Simulation summary

GGA-PBEsol predicts that neutral interstitial Y in Y4FeGa12 (#229) (34-atom cell) (remark: doubtful) has a cell spin magnetic moment of 0.000 μ_B.

SCAN+rVV10 gives neutral interstitial La in La3CrAlS7 (#173) (24-atom cell) a cell spin magnetic moment of 9 μ_B and a highest spin magnetic moment among all atomic sites of 3.952 μ_B.

v2-sregTM predicts that Bi replacing Cu in chalcopyrite-type CuPN2 (1 in 8) has a cell spin magnetic moment of 0.056 μ_B and a highest spin magnetic moment among all atomic sites of 0.019 μ_B.

r²SCAN gives neutral interstitial H in CsHSe (#160) (36-atom cell) a cell spin magnetic moment of 1 μ_B.

GGA-PBEsol gives a neutral Fe vacancy (site 2 of 2) in KFeSSe (#3) (48-atom cell) a cell spin magnetic moment of 2 μ_B and a highest spin magnetic moment among all atomic sites of 2.582 μ_B.

r²SCAN+rVV10 predicts that neutral antisite Sb on the Sc sublattice in Sc2CrSbO8 (#65) (24-atom cell) has a cell spin magnetic moment of 4 μ_B and a highest spin magnetic moment among all atomic sites of 1.822 μ_B.

r²SCAN gives neutral Li in an interstitial position in In5AlSb6 (#156) (36-atom cell) (remark: doubtful) a cell spin magnetic moment of 0.100 μ_B and a highest spin magnetic moment among all atomic sites of 0.010 μ_B.

r²SCAN gives a neutral Zn vacancy in ZnInGeN3 (#4) (36-atom cell) a cell spin magnetic moment of 2 μ_B and a highest spin magnetic moment among all atomic sites of 0.635 μ_B.

GGA-PBEsol predicts that neutral H in an interstitial position in RbMnO6I (#149) (27-atom cell) has a cell spin magnetic moment of 8 μ_B and a highest spin magnetic moment among all atomic sites of 2.179 μ_B.

r²SCAN+D3(BJ)-ATM predicts that Ag replacing Mg in sodalite-type Mg4P6N12S (12.5% Ag) has a cell spin magnetic moment of 1 μ_B and a highest spin magnetic moment among all atomic sites of 0.287 μ_B.

r²SCAN predicts that Cd substituting for In in AgZn2InTe4 (I-42m) (1 in 4) (remark: doubtful) has a cell spin magnetic moment of 0.492 μ_B and a highest spin magnetic moment among all atomic sites of 0.049 μ_B.

AM05 predicts that Rh replacing Fe in ε-FeSi (#198) (1 in 32) (remark: doubtful: the moment doesn't fit the electron count, so bands are partly filled on this k-mesh) has a cell spin magnetic moment of 24.26 μ_B and a highest spin magnetic moment among all atomic sites of 1.170 μ_B.

GGA-PBEsol gives Li replacing Si in SiO2 (#122) (25% Li) a cell spin magnetic moment of 3 μ_B and a highest spin magnetic moment among all atomic sites of 0.581 μ_B.

GGA-PBEsol predicts that a neutral Zn vacancy (site 2 of 2) in Mg3Zn4O7 (#12) (28-atom cell) has a cell spin magnetic moment of 1.9 μ_B and a highest spin magnetic moment among all atomic sites of 0.261 μ_B.

v2-sregTM gives neutral antisite Co on the Mg sublattice in MgCo6GaC2 (#225) (40-atom cell) (remark: doubtful) a cell spin magnetic moment of 25.07 μ_B.

r²SCAN predicts that neutral interstitial La in LaAgOSe (#129) (32-atom cell) has a cell spin magnetic moment of 1 μ_B and a highest spin magnetic moment among all atomic sites of 0.129 μ_B.

r²SCAN gives Ge replacing Bi in Ca4BiTe2I (#139) (1 in 4) a cell spin magnetic moment of 1 μ_B and a highest spin magnetic moment among all atomic sites of 0.386 μ_B.

r²SCAN predicts that a neutral O vacancy (site 6 of 6) in Mg2CuTeO6 (#1) (30-atom cell) has a cell spin magnetic moment of 3 μ_B and a highest spin magnetic moment among all atomic sites of 0.698 μ_B.

vdW-DF2 predicts that C replacing N (next to 4 In and 2 Sc) in YSc3In2N6 (#10) (1 in 12) (remark: doubtful: the moment doesn't fit the electron count, so bands are partly filled on this k-mesh) has a cell spin magnetic moment of 0.761 μ_B and a highest spin magnetic moment among all atomic sites of 0.192 μ_B.

GGA-PBEsol gives H substituting for O (site 3 of 4) in CaAl2O4 (P21/m) (1 in 16) a cell spin magnetic moment of 1 μ_B and a highest spin magnetic moment among all atomic sites of 0.100 μ_B.

HISS gives a neutral Ba vacancy (9-fold site) in Ba3LaFe2O9 (#164) (30-atom cell) a cell spin magnetic moment of 12 μ_B and a highest spin magnetic moment among all atomic sites of 3.157 μ_B.

r²SCAN gives Mn substituting for Y in Y2C3N6 (C2/m) (12.5% Mn) a cell spin magnetic moment of 4 μ_B and a highest spin magnetic moment among all atomic sites of 3.712 μ_B.

PBEsol+D3(BJ) gives Si replacing O in rock-salt SrO (1 in 16) a cell spin magnetic moment of 2 μ_B and a highest spin magnetic moment among all atomic sites of 1.005 μ_B.

r²SCAN predicts that a neutral O vacancy in SrFeO6I (P312) (27-atom cell) (remark: not the ground state; doubtful: two programs disagree under PBEsol) has a cell spin magnetic moment of 15 μ_B and a highest spin magnetic moment among all atomic sites of 4.011 μ_B.